[HSE] wurtzite AlN [P63mc], O on N's site next to Zn on Al's site, charge +1, spin 1/2, about Cs symmetry, nucleus: Al with 4 N at 1.87 to 1.91 Å, 1.91 Å from the atom with the most spin (remark: the isotropic part lacks core polarization): principal ²⁷Al hyperfine value (smallest in size) = -19.2 MHz, principal ²⁷Al hyperfine value (middle in size) = -23.1 MHz, principal ²⁷Al hyperfine value (largest in size) = -23.9 MHz
[HSE] θ-aluminium oxide, Si atom occupying an Al lattice site next to a Si atom occupying an Al lattice site, charge -1, spin 1/2, on the Al site with 4 O at a mean 1.77 Å and the Al site with 6 O at a mean 1.93 Å, about Cs symmetry, nucleus: Al with 4 O at 1.77 to 1.82 Å, 2.72 Å from the atom with the most spin, mean of 2 alike (remark: this charge is never the stable one; the isotropic part lacks core polarization): principal ²⁷Al hyperfine value (smallest in size) = 64.4 MHz, principal ²⁷Al hyperfine value (middle in size) = 64.7 MHz, principal ²⁷Al hyperfine value (largest in size) = 99.6 MHz